Simulation summary

Calculations on a CaNb<sub>2</sub>O<sub>6</sub>(010) slab in C2/m (3.8 Å slab) with HSE12s yield an ionization potential (IP) of 8.53 eV.